{"formula": "diamond cubic Si", "sg": "Fd-3m", "case": "Bi on Si's site next to a vacancy of Si, charge +1, spin 1, about Cs symmetry, nucleus: Si with 4 Si at 2.36 Å, 5.92 Å from the atom with the most spin, mean of 2 alike", "xc": "r2SCAN on HSE06 geometries", "remark": "the ground state is unsure; the isotropic part lacks core polarization", "isotropic ²⁹Si hyperfine parameter A_iso [MHz]": -5.43, "anisotropic ²⁹Si hyperfine constant b (A∥ = a + 2b) [MHz]": -1.18}
{"formula": "α-quartz SiO2", "sg": "P3221", "case": "zirconium–zirconium defect pair (ZrSi–ZrSi), charge -1, spin 1/2, about C1 symmetry, nucleus: Si with 4 O at 1.58 to 1.63 Å, 5.15 Å from the atom with the most spin", "xc": "DD-PBE0 on HSE06 geometries", "remark": "a lower, rearranged state exists; the isotropic part lacks core polarization", "isotropic ²⁹Si hyperfine parameter A_iso [MHz]": -8.30, "anisotropic ²⁹Si hyperfine constant b (A∥ = a + 2b) [MHz]": -0.75}
{"formula": "4H-SiC", "sg": "P63mc", "case": "nitrogen–sulfur defect pair (N_i–S_C), 4H polytype, charge 0, spin 1/2, on the hexagonal site of C, about C1 symmetry, nucleus: Si with 4 C at 1.88 to 1.89 Å and 1 Si at 2.63 Å, 2.63 Å from the atom with the most spin", "xc": "HSE", "remark": "this charge is never the stable one; the isotropic part lacks core polarization", "isotropic ²⁹Si hyperfine parameter A_iso [MHz]": 4.86, "anisotropic ²⁹Si hyperfine constant b (A∥ = a + 2b) [MHz]": -2.37}
{"formula": "β-Si3N4", "sg": "P63/m", "case": "B on Si's site next to Mg on Si's site, charge -2, spin 1/2, about Cs symmetry, nucleus: Si with 4 N at 1.73 to 1.77 Å, 3.19 Å from the atom with the most spin, mean of 2 alike", "xc": "DD-PBE0 on HSE06 geometries", "remark": "the isotropic part lacks core polarization", "isotropic ²⁹Si hyperfine parameter A_iso [MHz]": 2.97, "anisotropic ²⁹Si hyperfine constant b (A∥ = a + 2b) [MHz]": -0.64}
{"formula": "zinc blende SiGe", "case": "silicon-site gold (AuSi), an ordered alloy, charge 0, spin 1/2, about Cs symmetry, nucleus: Si with 4 Ge at 2.39 to 2.40 Å, 4.64 Å from the atom with the most spin, mean of 2 alike", "xc": "PBEsol on HSE06 geometries", "remark": "not the lowest state that a search found; the ground state is unsure; sensitive to the k-mesh; rough, as it's sensitive to the k-mesh; the isotropic part lacks core polarization", "isotropic ²⁹Si hyperfine parameter A_iso [MHz]": -10.2, "anisotropic ²⁹Si hyperfine constant b (A∥ = a + 2b) [MHz]": -2.25}
{"formula": "zircon-type ZrSiO4", "case": "yttrium–lanthanum defect pair (YZr–LaZr), charge 0, spin 1, about C1 symmetry, nucleus: Si with 4 O at 1.60 to 1.62 Å, 6.5 Å from the atom with the most spin", "xc": "r2SCAN on HSE06 geometries", "remark": "the defect's images may have set the spin's place; the isotropic part lacks core polarization", "isotropic ²⁹Si hyperfine parameter A_iso [MHz]": 12.9, "anisotropic ²⁹Si hyperfine constant b (A∥ = a + 2b) [MHz]": -0.02}
{"formula": "HfSiO4", "sg": "I41/amd", "case": "Al on Si's site next to Ti on Hf's site, charge 0, spin 1/2, about Cs symmetry, nucleus: Si with 4 O at 1.63 Å, 3.19 Å from the atom with the most spin", "xc": "r2SCAN on HSE06 geometries", "remark": "the isotropic part lacks core polarization", "isotropic ²⁹Si hyperfine parameter A_iso [MHz]": 3.69, "anisotropic ²⁹Si hyperfine constant b (A∥ = a + 2b) [MHz]": -0.30}